DFT results

Within DFT (PBEsol), the (100) surface of BaAuNiSn2 in P4/nmm (4.7 Å slab) (remark: doubtful) is found to have an electronic density of states near the Fermi level (within about 0.2 eV) of 0.494 states/eV per atom.
Within DFT (LDA), Ba3Mg2 in P4/mmm is found to have an electronic density of states near the Fermi level (within about 0.2 eV) of 0.917 states/eV per atom.
Within DFT (PBEsol), the (110) surface of VMnCoSi in F-43m (4.0 Å film) (remark: doubtful) is found to have an electronic density of states near the Fermi level (within about 0.2 eV) of 0.873 states/eV per atom, a DOS spin polarization near EF of -29.57 % and a highest spin magnetic moment among all atomic sites of 1.224 Bohr magnetons.
Within HSE12s, Hf4CN3 in P4/mmm is found to have an electronic density of states near the Fermi level (within about 0.2 eV) of 0.227 states/eV per atom.
Within r2SCAN+rVV10, the (010) surface of Au2Ag3 in Immm (8.2 Å film) (remark: doubtful) is found to have an electronic density of states near the Fermi level (within about 0.2 eV) of 0.247 states/eV per atom.
The (100) surface of Ti2W2CN in I-4m2 (6.3 Å slab) was studied in DFT (r2SCAN), where its electronic density of states near the Fermi level (within about 0.2 eV) equals 0.619 states/eV per atom.
Within TASK, a slab cut parallel to the (10-10) plane of CaSn2 (thickness of about 12 Å, with substitution of the outermost Sn by Ge) is found to have an electronic density of states near the Fermi level (within about 0.2 eV) of 0.451 states/eV per atom.
The (10-11) surface of SrSn2Ge2 in P-3m1 (10.6 Å slab) was studied in hybrid DFT (HSE06) (remark: doubtful), where its electronic density of states near the Fermi level (within about 0.2 eV) equals 0.324 states/eV per atom.
Within DFT (r2SCAN), RhAuGa3 in C2/m is found to have an electronic density of states near the Fermi level (within about 0.2 eV) of 0.341 states/eV per atom.
Within WC, a slab cut parallel to the (0001) plane of TiCo3 (approximately 8 Å thick) is found to have an electronic density of states near the Fermi level (within about 0.2 eV) of 1.140 states/eV per atom, a DOS spin polarization near EF of -44.80 % and a highest spin magnetic moment among all atomic sites of 1.323 Bohr magnetons.
Within DFT (LDA), the (010) surface of Ca2NiCuSn4 in Amm2 (10.9 Å slab) is found to have an electronic density of states near the Fermi level (within about 0.2 eV) of 0.483 states/eV per atom.
Within BEEF-vdW, the (10-10) surface of Ba2Cu6P3 in P-62m (13.3 Å film) is found to have an electronic density of states near the Fermi level (within about 0.2 eV) of 0.235 states/eV per atom.
Within DFT (PBEsol), the (100) surface of WRhNi6 in I4/mmm (5.5 Å slab) is found to have an electronic density of states near the Fermi level (within about 0.2 eV) of 1.447 states/eV per atom, a DOS spin polarization near EF of -29.75 % and a highest spin magnetic moment among all atomic sites of 0.398 Bohr magnetons.
The (110) surface of CaPb in P4/mmm (5.0 Å film) was studied in DFT (PBEsol), where its electronic density of states near the Fermi level (within about 0.2 eV) equals 0.588 states/eV per atom.
Within hybrid DFT (HSE06), the (101) surface of Ta2NbAl2 in P4/mbm (12.4 Å slab) is found to have an electronic density of states near the Fermi level (within about 0.2 eV) of 0.351 states/eV per atom.
A slab cut parallel to the (001) plane of Mg2Sc2Zr (ca. 11 Å thick, in the ordered crystal's own setting, outermost Mg sites occupied by Ag) was studied in MVS, where its electronic density of states near the Fermi level (within about 0.2 eV) equals 0.837 states/eV per atom.